{"formula": "amorphous Si–B–Al–O (22.4 at.% Si, 8.2 at.% B, 5 at.% Al and 64.5 at.% O)", "xc": "r2SCAN", "remark": "a learned potential made the glass", "static dielectric constant": 4.19}
{"formula": "amorphous Si45Y31Al24 oxide", "xc": "r²SCAN with HSE06's shift", "remark": "a learned potential made the glass", "calculated Tauc gap [eV]": 6.29, "refractive index at 633 nm": 1.680}